DFT results

Formula, Symmetry, System, Functional, Remark, Result
rutile GeO₂, P4₂/mnm, "tantalum incorporated on the germanium sublattice, 1 out of 8", HSE, "doubtful: differences from other cells or methods may come from unequal k-meshes, smearings or other settings", largest spin moment on one atom 0.446 μB
Cu₁₀In₅B₅AsS₁₉, P1, -, OFR2, -, largest spin moment on one atom 0.141 μB
orthorhombic CuGeO3, Pmma, -, r²SCAN+D3(BJ)-ATM, not the ground state, largest spin moment on one atom 0.713 μB
H2MnOCl2, Pnma, -, PBEsol+SOC, -, "largest spin moment on one atom 4.459 μB; largest orbital moment on one atom, in size 0.001 μB"
Y₂NiF₈(110), C2/m, film 16.5 angstroms in thickness, r²SCAN+rVV10, -, largest spin moment on one atom 1.751 μB
Ba₂IrCuO₆, I4/m, -, HSE, doubtful, largest spin moment on one atom 1.539 μB
TlMnCl3, Pnma, "(010) surface, 3.8 Å film", r²SCAN, -, largest spin moment on one atom 4.407 μB
VSe, Cmcm, "niobium incorporated on the vanadium sublattice, 1 out of 16", HSE, -, largest spin moment on one atom 2.575 μB
K₂NiBr₅, I4mm, -, GGA-PBEsol, -, largest spin moment on one atom 0.651 μB
LiTl₂FeF₆, Fm3̄m, "neutral fluorine-site vacancy, 40-atom simulation cell", r²SCAN, "doubtful: the run may have ended in a false, metastable or unconverged electronic or spin state", largest spin moment on one atom 4.086 μB
CuC₄N₂H₄Cl₂, C2/m, -, LDA, -, largest spin moment on one atom 0.468 μB
Tl₂MnCl₆, Fm3̄m, -, vdW-DF-cx, -, largest spin moment on one atom 2.684 μB